Calculated properties

The band of the O-H stretch of hydrogen-bonded OH bonded to Si (one mode per cell) at the reacting site before the step O-MoOCl3* + H2O → O-MoOCl2(OH)* + HCl (earlier: MoOCl4 binds at O-H and loses Cl as HCl) on hydroxylated α-cristobalite SiO2(101) (single silanols, 4.9 OH/nm²) (cell area 1.6 nm²) was studied in rev-vdW-DF2, where its mean length of the stretching bonds equals 0.979 Å.